Computed values

Calculations on the (001) surface plane of iron diantimonide [Pnnm] (d_slab = 4.7 Å) with r2SCAN meta-GGA (remark: doubtful: it includes the strain energy of another functional's geometry) yield a specific surface energy of 0.7 J m-2. Calculations on Mo substituting for As in famatinite-type Cu3AsSe4 (1-in-4 replacement) with rev-vdW-DF2 yield a near-Fermi-level density of states (DOS, window half-width ≈ 0.4 eV) of 0.459 states/eV per atom. With BEEF-vdW, we obtain for La6As3Bi2Sb [C2/m] a near-Fermi-level density of states (DOS, window half-width ≈ 0.4 eV) of 0.179 states/eV per atom. With HSE12s, we obtain for the (110) surface plane of Y8IrZn2 [C2/m] (d_slab = 9.6 Å) a calculated energy band gap of 0.0 eV.